First-principles data

- Al(CH3CH(CH2)CH3)2(dmap) adsorbed on Al-terminated Ni2Al3(10-11), dmap: 1-dimethylamino-2-propoxide: rev-vdW-DF2 r(C–O) within the adsorbate 1.44 Å, longest carbon-nitrogen bond length in the adsorbate 1.50 Å
- Al(CH3CH(CH2)CH3)(dmap) adsorbed on Al-terminated NiAl(100), dmap: 1-dimethylamino-2-propoxide: rev-vdW-DF2 r(C–O) within the adsorbate 1.44 Å, longest carbon-nitrogen bond length in the adsorbate 1.50 Å